At the r2SCAN + transition-state theory with a kT/h prefactor level, an O vacancy near the interface of SiO2 on the polar faces of 4H-SiC (3.5 Å into the amorphous SiO2 from interface 1, the Si face, (0001), of 4H-SiC against SiO2, total charge 0, reaction: Si-Si + a free H atom → Si• + H-Si, or a bridge of H) (remark: one path at one site in one model; the products have a lower arrangement; not checked against measurements) shows a base-10 logarithm of the reverse rate constant (s⁻¹) including zero-point energy at 125 °C of -10.7 and a base-10 logarithm of the reverse rate constant (s⁻¹) including zero-point energy at 400 °C of -0.8.
According to PBEsol ΔSCF on r2SCAN+rVV10 geometries, a Si atom (in I3Si; bonded to 3 I, and to Ti of the surface) of reacted SiI4 (split into I3Si (on Ti) and I (on Ti)) on bare TiN (100) substrate (coverage 0.86 per nm²) (remark: its lab check passed, but had no case like this; other products may be lower) has a Si 2p3/2 core-level binding energy relative to E$_F$ (calibrated against one experimental peak) of 101.08 eV.
At the DD-r2SCAN level, C on O's site next to Si on Zr's site in monoclinic ZrO2 [P21/c] (in its lowest form at each charge) (remark: the supercell may bias an open shell's anisotropy; not checked against measurements) shows a ∂E^f/∂ε$_{biax}$, (001) plane, tensile ε > 0, q = +3, E$_F$ = VBM of -27 meV/% and a formation energy strain slope, uniaxial tension ∥ [100], q = +3, E$_F$ − E$_{VBM}$ = 0 of -6 meV/%.
At the ωB97X-D3(BJ) level, the transition state of the gas-phase ligand metathesis of Co(CH$_2$CHCH$_2$)(CO)$_3$ with TiCl$_4$ yielding CoCl(CO)$_3$ and Ti(CH$_2$CHCH$_2$)Cl$_3$ (triplet path, step 2 of 2) shows an imaginary frequency magnitude of 37 1/cm, a Hirshfeld group charge Q of the atoms originating from the first reactant of 0.33 e and a net spin population (α − β) on the first reactant moiety of 1.90.
According to DD-RSH-CAM, cadmium substituting for zinc in cubic SZn has a single stable charge state of the dopant of 0.00 e.
At the RPBE level, Pd/Cu(100) (single adatom) (remark: the same calculation in r2SCAN+rVV10 missed its lab check on metal adatoms) shows an E$_{ad}$, free-atom reference (negative for exothermic adsorption) of -2.867 eV.
According to ωB97M-V/C-PCM//B3LYP-D4, Si-C scission of Si(OH)$_3$-CH$_2$F by undissociated HF in water, modelling a low-k film before or after plasma exposure (3 further explicit waters, etchant at 1 mol/L, associative path) (remark: this method missed its lab check) has a Gibbs energy of activation at 25 °C taken as the largest increase from the reactants or any preceding minimum of 150.2 kJ/mol and a lg(k/s⁻¹) per bond from Eyring theory at 25 °C and c(etchant) = 1 mol/L of -13.5.
According to HSE06 hybrid DFT, a Si vacancy defect near the (001) Si/Si$_2$N$_2$O interface (5.0 Å into the Si from interface 2, at a site bonded to 4 Si) (remark: one site in one model; this method missed its lab check) has an isotropic hyperfine coupling constant A$_{iso}$ of the 29Si nucleus with the most spin density, charge state -1 of -397.5 MHz.
According to r2SCAN meta-GGA, a complex of fluorine substituting for oxygen and germanium substituting for yttrium in bixbyite O$_3$Y$_2$ (charge -2, on the Y site with 6 O at 2.25 to 2.33 Å) has a Q_Y (Bader, single atom at r = 5.8 Å from the defect centre) of 2.19 e.
According to HSE06 hybrid DFT, a complex of fluorine substituting for oxygen and magnesium substituting for aluminum in alpha-Al$_2$O$_3$ (charge +1, spin 1/2, about C1 symmetry, nucleus: O with 3 Al at 1.88 to 2.08 Å and 1 Mg at 2.22 Å, with the most spin) (remark: HSE06, which gave the structure, may spread the hole too far) has a ¹⁷O A-tensor eigenvalue of smallest magnitude of 59.4 MHz, an oxygen-17 hyperfine interaction tensor eigenvalue with the middle absolute value of 59.8 MHz, a ¹⁷O A-tensor eigenvalue of largest magnitude of -269 MHz and an A$_{iso}$^core(¹⁷O) of 92.0 MHz.
According to r2SCAN ΔSCF, an O atom (of a hydroxyl; neighbours Ga at 1.98 Å (which has 5 O), In at 2.29 Å (6 O); H at 0.966 Å; 0.97 Å from the defect) at interstitial H (charge -1; as a hydroxyl; nearest metals Ga at 2.4 Å, Ga at 2.4 Å, Ga at 2.5 Å, In at 2.6 Å and Ga at 2.8 Å) in amorphous oxide with a metal composition of In:Ga:Zn = 1:4:1 (remark: a learned potential made the glass; metals trap two of the electrons, and in HSE06 such forms are almost never as stable as charge +1; includes a lasting rearrangement of the glass; without the cell's charged background, about 0.2 eV higher per unit of positive charge) has an O 1s chemical shift in binding energy, referenced to the average of all O sites in the defect-free film of 0.74 eV.
At the DD-PBE0 on HSE06 geometries level, a complex of boron substituting for silicon and phosphorus substituting for silicon in sinoite (N$_2$OSi$_2$) (charge +1, spin 1/2, about C1 symmetry, nucleus: Si with 1 O at 1.60 Å and 3 N at 1.70 to 1.81 Å, 1.81 Å from the atom with the most spin) (remark: not fully relaxed; the isotropic part lacks core polarization) shows a Si-29 contact hyperfine constant of 28.8 MHz and an anisotropic ²⁹Si hyperfine constant b (A∥ = a + 2b) of 0.37 MHz.
At the HSE06 (partly with r2SCAN force constants) + T-matrix level, aluminum substituting for indium in hexagonal InN (neutral) (remark: not checked against measurements) shows a lowest frequency of resonant phonon scattering, identified from phase shifts, sharp or broad of 5.1 THz.
At the HISS level, interstitial O near the interface of amorphous La2O3 on amorphous SiO2 (4.8 Å into the amorphous SiO2 from interface 2, bonded to 1 O + 1 Si at charge 0, bonded to 2 Si at charge -2) (remark: one site in one model; one charge is only metastable; includes a wider rearrangement of the stack; the defect moves or rebonds away from this site; not converged with the cell's size; its depth differs with its charge; the same calculation in HSE06 missed its lab check) shows a (-1/-2) charge transition level above the VBM of amorphous La$_2$O$_3$ of -0.02 eV.
At the HSE06 ΔSCF level, a Si atom (bonded to 3 O at 1.62 to 1.68 Å and 1 Si at 2.60 Å; 1.4 Å from the defect's centre; 3.2 Å into the amorphous SiO2 from the interface) at an O vacancy (charge 0; 3.4 Å into the amorphous SiO2 from the interface) in a stack of HfO$_2$ (monoclinic, (001) orientation) on SiO$_2$ (amorphous) (remark: atoms' shifts narrowly missed their lab check; one small model of the interface; the frozen core made Si's shifts 12% too large in test molecules) shows a Si 2p binding energy shift relative to the average inside the defect-free amorphous SiO$_2$ of -0.36 eV.
At the DFT (PBEsol) level, the band of the bend of NH bonded to two Si (mixed with the torsion of NH2 bonded to Si; the lower in wavenumber of 2 such; one mode per cell) at the reacting site after the step N-H* + HfCl4 → N-HfCl3* + HCl on NH$_2$/NH-terminated β-Si$_3$N$_4$(0001) (6.0 NH$_2$ nm⁻², 6.0 NH nm⁻²) (1.5 nm² cell) (remark: not checked against measurements; the product may have lower forms; rough, from few k-points) shows an absolute IR intensity A per cell (E ∥ surface, both directions summed) of 19 km/mol.
According to r2SCAN meta-GGA, an O atom (bonded to 4 Zn at 1.99 to 2.05 Å) in amorphous indium zinc oxide with an atomic In:Zn ratio of 1:5 (defect-free, quenched sample 4) (remark: such values missed their lab check; a learned potential made the glass; the sign means little, as η is near 1) has a ¹⁷O NMR quadrupolar coupling parameter C_Q of -1.43 MHz and a quadrupolar asymmetry parameter η$_Q$ of 0.97.
At the LAK on r2SCAN geometries level, an O atom (bonded to 3 Ga; 3.70 Å from the defect) at interstitial H (charge +1; as a hydroxyl; nearest metals Ga at 2.5 Å, Ga at 2.7 Å, Ga at 2.7 Å, In at 2.7 Å and Ga at 3.3 Å) in amorphous indium gallium oxide with an atomic In:Ga ratio of 1:2 (remark: such values missed their lab check; a learned potential made the glass) shows a ¹⁷O NMR quadrupolar coupling parameter C_Q of 4.97 MHz.
According to r2SCAN on HSE06 geometries, substitutional cobalt in C [Fd$\bar{3}$m] (charge -2, spin 3/2, about Td symmetry, nucleus: C with 4 C at 1.49 to 1.56 Å, 2.56 Å from the atom with the most spin, mean of 12 alike) (remark: in a test radical the isotropic part was over 25% off the all-electron value) has an A$_{iso}$(¹³C) of -0.06 MHz and a dipolar ¹³C hyperfine coupling constant T (A∥ = a$_{iso}$ + 2T) of 0.79 MHz.
According to HSE06 ΔSCF, an O atom (bonded to 1 W at 1.78 Å and 1 Zn at 2.15 Å with an angle of 102°; bonded to the added W; 6.3 Å into the amorphous In3GaZn2O8 from the other interface) at W on In's site with added H (charge +3; spin moment 1 μB; 7.0 Å into the amorphous In3GaZn2O8 from the interface) in a stack of amorphous Al2O3 on amorphous In3GaZn2O8 (remark: atoms' shifts narrowly missed their lab check; one small model of the interface; the mean of any spin-split line; includes a wider rearrangement of the stack) has an O 1s binding energy shift with respect to the same atom without the defect of 1.80 eV.
At the HSE06 hybrid DFT level, a Si atom (bonded to 3 Si at 2.31 Å; 0.0 Å from the defect's centre; 1.5 Å into the Si from the interface) at a Si dangling bond (backed by three Si, a centre of the Pb family) (charge +1; 1.5 Å into the Si from the interface) in a stack of structural model 2 of SiO$_2$ on (111)-oriented Si (remark: one small model of the interface) shows a ground-state Si partial charge from intrinsic atomic orbitals of 0.27 e.
At the r2SCAN+rVV10//rev-vdW-DF2 level, the reaction Al(N(CH3)2)3* → Al(N(CH3)2)2* + N(CH3)2* on Al-terminated RuAl(100) precovered with 1.9 tmm per nm² (1.61 nm² cell, tmm: trimethylenemethane) (remark: the same calculation in rev-vdW-DF2 missed its lab check on clean surfaces' barriers) shows an energy barrier for the surface reaction from the adsorbed initial state of 0.82 eV, a transition-state energy relative to the gas-phase reactant of -1.74 eV and a coverage-induced shift of the transition-state energy from its clean-surface value, both relative to the gas phase of 0.45 eV.
According to RPBE, a 4-atom Mg cluster on θ-TaN(0001), with a full layer of NH in the places of the next N (lowest form found, unreacted with the surface) (remark: the same calculation in r2SCAN+rVV10 missed its lab check; rests on an intact structure that is metastable against reacting with the surface; an idealized termination) has an E$_b$/n relative to isolated adatoms (positive = attractive) of -0.20 eV, a dissociation energy for loss of one atom as an isolated adatom of -0.31 eV, a per-atom energy with the bulk metal as zero of 0.49 eV, a per-atom atomization energy of the supported cluster, to free atoms and the bare surface of 0.85 eV and a ΔE of fission into supported clusters of size 2 and 2 of -0.58 eV.
According to rev-vdW-DF2, the band of the antisymmetric Si-B stretch of BH2 bonded to two Si (mixed with the motion of the slab's own bonds; one mode per cell) at the reacting site after the step B2H6(g) → BH3* + BH3(g) (at the two atoms of one dimer (bare Si and bare Si)) on H/Si$_{0.25}$Ge$_{0.75}$(001)-(2×1) (covered except at the reacting site) (2.5 nm² cell) (remark: the product may have lower forms) has a harmonic vibrational frequency of 396 1/cm.